First-principles data

SiH3 on the bare copper (111) surface (intact molecule, surface coverage 1.14 nm^-2) was studied in r²SCAN+rVV10, where its shortest Si-Cu bond length between adsorbate and surface equals 2.40 Å, its shortest H-Cu bond length between adsorbate and surface equals 1.77 Å and its largest change in d(Si–H) from the free to the adsorbed molecule equals 0.096 Å.